Simulation summary

thortveitite-type scandium digermanate [C2/m] / HSE06+BSE / median energy of optical excitations: 8.166 eV
cubic perovskite strontium titanium trioxide / r2SCAN / median energy of optical excitations: 6.215 eV
ordered Cd0.25Zn0.75O [R-3m], under biaxial strain of +1% in the (0001) plane / PBEsol / median energy of optical excitations: 6.280 eV / E(ε) − E(0): 1.660 meV atom⁻¹ / average in-plane stress (σ_xx + σ_yy)/2 (tensile > 0): 2.684 GPa
Ca3Mg2Cu2P4 [P-3m1] / G0W0+BSE / median energy of optical excitations: 3.829 eV
Ga2Al3P5 [Cm], -1.5% uniaxial strain along [100] / r2SCAN / median energy of optical excitations: 5.134 eV / E(ε) − E(0): 2.422 meV atom⁻¹ / σ_uniaxial (tensile > 0): -2.467 GPa
Ca2Cu2PAs [P-6m2] / r2SCAN / median energy of optical excitations: 3.039 eV
BiF3 (bismuth(III) fluoride) [P63/mmc] / HSE06+BSE / median energy of optical excitations: 7.026 eV
ordered MgS0.25Se0.5Te0.25 [Ama2] / evGW@r²SCAN / median energy of optical excitations: 8.001 eV
K2NaYCl6 [R-3], under biaxial strain of +3% in the (0001) plane / PBEsol / median energy of optical excitations: 9.140 eV / E(ε) − E(0): 4.404 meV atom⁻¹ / average in-plane stress (σ_xx + σ_yy)/2 (tensile > 0): 1.053 GPa
SnTe (stannous telluride) [Pnma] / LDA / median energy of optical excitations: 2.012 eV
SnPb3SSe3 [I4mm] / r2SCAN / median energy of optical excitations: 2.601 eV
Ge2Bi2S5 [P-3m1], under biaxial strain of -1.2% in the (0001) plane / r²SCAN+rVV10 / median energy of optical excitations: 2.869 eV / E(ε) − E(0): 2.479 meV atom⁻¹ / average in-plane stress (σ_xx + σ_yy)/2 (tensile > 0): -1.392 GPa
CsTaSb2O8 [C2/m], same cell size and shape as CsTaAs2O8 / TASK / median energy of optical excitations: 9.661 eV
InGa3AsSb3 [Amm2], on the lattice of InAl3AsSb3 / r2SCAN / median energy of optical excitations: 3.122 eV
H2Ca2O3 [P-3m1], -1.6% uniaxial strain along [11-20] / rev-vdW-DF2 / median energy of optical excitations: 9.547 eV / E(ε) − E(0): 1.259 meV atom⁻¹ / σ_uniaxial (tensile > 0): -1.860 GPa
SnTiO3 [R-3c] / HSE06 / median energy of optical excitations: 6.252 eV
SnPbMg2Se2Te2 [P3m1], -1% biaxial strain in the (0001) plane / HSE06+BSE / median energy of optical excitations: 3.710 eV
Sr2ZnF6 [I4/mmm] / r2SCAN / median energy of optical excitations: 14.24 eV
ordered Ba0.5Ca0.5Al2O4 [Pm], under biaxial strain of -2.25% in the (100) plane / EV93 / median energy of optical excitations: 11.98 eV
MoS2 (moly disulfide) [P-6m2] / HSE06+BSE / median energy of optical excitations: 3.934 eV
In2PbZrO6 [R3] / mTASK / median energy of optical excitations: 8.658 eV
ordered PbZnSe0.5Te1.5 [P-4m2], P = 3 GPa / EV93 (remark: doubtful: so small a gap may close between the k-points) / median energy of optical excitations: 3.581 eV
RuAg2O2F4 [C2/m] / HSE06+BSE / median energy of optical excitations: 4.002 eV
Mg2AsN3 [Cmc21], [100]–[001] shear strain: +1.12% / HSE06+BSE / median energy of optical excitations: 7.807 eV